Within DFT-r2SCAN, anticotunnite dimagnesium germanide is found to have a D_calc of 3.384 g/cc, a mean nearest-neighbor separation of 2.697 Å, a lattice constant a of 7.045 Å, a cell length b of 4.206 Å, a c-axis lattice parameter of 8.033 Å and a minimum distance from Mg to any other atom of 2.644 Å. Measurements on Mg2Ge (antifluorite, Fm-3m) find a density of 3.08 g/cm³.